Computed values

NiCp2 adsorbed on bare cubic TaN(100), distorted, molecular adsorption, coverage 0.65 nm⁻²; r²SCAN+rVV10 (remark: partly dissociated, with a bond stretched by over 18%; the thin slab distorts; the surface is metastable, as it has a lower form); shortest bond from adsorbate C to surface Ta: 2.52 Å; shortest bond from adsorbate Ni to surface Ta: 2.60 Å; shortest bond from adsorbate Ni to surface N: 1.90 Å; largest change in Ni-C bond length on adsorption: 1.667 Å; largest change in C-C bond length on adsorption: 0.039 Å